Calculated properties

clean Ge(001)-(2×1) surface, reaction PH2C(CH3)3(g) → PHC(CH3)3* + H* (dissociative adsorption) at the two atoms of one dimer (bare Ge and bare Ge), 2.56 nm² cell / rev-vdW-DF2//r2SCAN+rVV10 (remark: r2SCAN+rVV10 missed its lab check on barriers) / activation barrier relative to the adsorbed state 0.87 eV / saddle-point energy relative to the separated reactants -0.37 eV / reverse activation energy 0.97 eV